{"compound": "gas-phase dissociation InBr3(py) → InBr3 + pyridine", "system": "py: pyridine", "method": "PBE0-D3(BJ)//ωB97X-D3(BJ)", "remark": "not checked against measurements", "BDE at 0 K [eV]": 1.31}
{"compound": "the gas-phase dissociation Pt(CO)2(SMe2) → Pt(CO)2 + Me2S", "method": "ωB97M-V//ωB97X-D3(BJ)", "remark": "not checked against measurements", "BDE at 0 K [eV]": 0.73}
{"compound": "gas-phase dissociation InMeF(dmp) → InMeF + dmp", "system": "dmp: 3-dimethylaminopropyl", "method": "B2GP-PLYP-D3(BJ)//ωB97X-D3(BJ)", "remark": "not checked against measurements", "BDE at 0 K [eV]": 3.37}
{"compound": "SnCl + O channel of gas-phase SnOCl dissociation", "method": "ωB97M-V//ωB97X-D3(BJ)", "remark": "not checked against measurements", "BDE at 0 K [eV]": 3.37}
{"compound": "the gas-phase dissociation GaMeF2 → GaF2 + CH3", "method": "PBE0-D3(BJ)//ωB97X-D3(BJ)", "remark": "not checked against measurements", "BDE at 0 K [eV]": 3.23}
{"compound": "gas-phase dissociation SiMe2(tBu) → SiMe2 + tBu", "method": "ωB97M-V//ωB97X-D3(BJ)", "remark": "not checked against measurements", "BDE at 0 K [eV]": 2.15}
{"compound": "gas-phase dissociation WCp(NO) → W(NO) + Cp", "method": "B2GP-PLYP-D3(BJ)//ωB97X-D3(BJ)", "remark": "not checked against measurements; a ground state's spin is unsure", "BDE at 0 K [eV]": 4.57}
{"compound": "BiCl + Cl channel of gas-phase BiCl₂ dissociation", "method": "CCSD(T)//ωB97X-D3(BJ)", "remark": "not checked against measurements", "BDE at 0 K [eV]": 2.65}